Calculated properties

According to r²SCAN+rVV10, the band of the bend of SiH bonded to two C and Si (the higher in wavenumber of 2 such; 3 modes per cell) at the reacting site before the step CH3(g) + H* → CH4(g) (at a surface Si atom) on H-covered 3C-SiC(001)-2×1 (simulation cell of 1.5 nm²) (remark: not checked against measurements; less sure, as it couples to atoms that were held) has an out-of-plane IR intensity per cell of 0.5 km/mol. At the DFT-PBEsol level, the band of the antisymmetric C-H stretch of CH3 bonded to three Ru (2 modes per cell) at the reacting site after the step OMe* → O* + CH3* (earlier: OMe is adsorbed alone) on bare Ru(0001) surface (simulation cell of 1.0 nm²) (remark: not checked against measurements; the product may have lower forms) shows an out-of-plane IR intensity per cell of 0.0 km/mol. According to rev-vdW-DF2, the band of the rock of GeH2 bonded to two Ge (mixed with the motion of the slab's own bonds; rock of GeH3 bonded to Ge; one mode per cell) at the reacting site after the step Ge2H6(g) → Ge2H5* + H* (at the two atoms of one dimer (bare Si and bare Ge)) on (001) face of silicon (2×1 structure, rest of the surface covered with H) (simulation cell of 2.4 nm²) (remark: not checked against measurements; the product may have lower forms; less sure, as it couples to atoms that were held) has an out-of-plane IR intensity per cell of 0.9 km/mol. According to r²SCAN+rVV10, the band of the antisymmetric Mo-C stretch of C bonded to Mo and O (3 modes per cell) at the reacting site after the step Mo(CO)6 → Mo(CO)5* + CO* on bare Al(111) surface (simulation cell of 1.1 nm²) (remark: not checked against measurements; the product may have lower forms) has an out-of-plane IR intensity per cell of 0.0 km/mol. At the rev-vdW-DF2 level, the band of the symmetric Si-C stretch of CH3 bonded to Si (one mode per cell) at the reacting site after the step S-H* + SiMe3(NMe2) → S-SiMe3* + HNMe2 on mixed adlayer of H2S, SH and H on sphalerite-structure ZnS(110), formed by adsorbing one molecule per top-layer Zn and dissociating a third of the molecules (simulation cell of 1.2 nm²) (remark: not checked against measurements; the product may have lower forms) shows an out-of-plane IR intensity per cell of 7.1 km/mol. At the r²SCAN+rVV10 level, the band of the O-H stretch of OH bonded to Hf and Si (one mode per cell) at the reacting site before the step Hf-O-H* + InMe3 → Hf-O-InMe2* + CH4 (earlier: HfCl4 binds at O-H and loses Cl as HCl, then H2O replaces the grafted group's Cl with OH, releasing HCl (three times)) on (101)-oriented alpha-cristobalite SiO2 with 4.9 Q3 Si-OH surface sites per nm² (simulation cell of 1.6 nm²) (remark: not checked against measurements) shows an out-of-plane IR intensity per cell of 14 km/mol. According to r²SCAN+rVV10, the band of the symmetric N-H stretch of weakly hydrogen-bonded NH2 bonded to Si (one mode per cell) at the reacting site after the step N-H* + RuCp2 → N-Ru(C5H5)* + CpH on β-Si3N4(0001) with 6.0 NH2 and 6.0 NH per nm² (1.5 nm² cell) (remark: not checked against measurements; the product may have lower forms) has an out-of-plane IR intensity per cell of 34 km/mol. At the rev-vdW-DF2 level, the band of the bend of OH bonded to two Al (the highest in wavenumber of 3 such; one mode per cell) at the reacting site before the step O-H* + SiPh(OMe)3 → O-SiPh(OMe)2* + MeOH on (0001)-oriented α-Al2O3 with a hydroxylated surface (15.3 bridging OH sites/nm²) (simulation cell of 1.4 nm²) (remark: not checked against measurements) shows an out-of-plane IR intensity per cell of 2.3 km/mol. According to DFT-PBEsol, the band of the antisymmetric N-C stretch of CH3 bonded to N (mixed with the rock of CH3 bonded to N; the lower in wavenumber of 2 such; one mode per cell) at the reacting site after the step SiMe3(NMe2) → SiMe3* + NMe2* on bare Cu(111) surface (simulation cell of 0.9 nm²) (remark: not checked against measurements; the product may have lower forms) has an out-of-plane IR intensity per cell of 0.0 km/mol. According to DFT-PBEsol, the band of the antisymmetric deformation of CH3 bonded to Al (mixed with the antisymmetric deformation of CH3 bonded to Al and Rh; 2 modes per cell) at the reacting site before the step Cl* + AlMe2* → AlMe2Cl (earlier: AlMe2Cl monomer dissociates at its bond to Cl) on bare Rh(111) surface (simulation cell of 1.0 nm²) (remark: not checked against measurements) has an out-of-plane IR intensity per cell of 0.0 km/mol. At the DFT-PBEsol level, the band of the Si-H stretch of SiH2 bonded to two O (2 modes per cell) at the reacting site after the step O-SiH2(NHtBu)* + H2O → O-SiH2(OH)* + tBuNH2 (earlier: SiH2(NHtBu)2 binds at O-H and loses NHtBu as tBuNH2) on OH-terminated amorphous InGaZnO4 (6.9 OH nm⁻²) (simulation cell of 1.2 nm²) (remark: not checked against measurements; one small patch, and a learned potential made the glass; the product may have lower forms; rough, from few k-points) shows an IR band intensity per simulation cell (sum over both field directions parallel to the surface) of 220 km/mol. At the DFT-PBEsol level, the band of the bend of OH bonded to Ga and Hf (the lower in wavenumber of 2 such; one mode per cell) at the reacting site after the step O-H* + GaEt3 → O-GaEt2* + C2H6 on hydroxylated (-111) surface of monoclinic HfO2 with 2.3 terminal OH/nm² and 2.3 bridging OH/nm² (simulation cell of 1.3 nm²) (remark: not checked against measurements; the product may have lower forms) shows an out-of-plane IR intensity per cell of 0.5 km/mol.